Computed values

formula  symmetry  theory  net magnetic moment [μB/atom]
orthorhombic metaboric acid  Cmc2₁  r2SCAN+D4  0.00
hexagonal YOs₃B₂  P6/mmm  PBEsol  0.00
orthorhombic PtP₂H₂  Pbca  r2SCAN+rVV10  0.00
rhombohedral LiInHfBr₆  R3  r²SCAN  0.00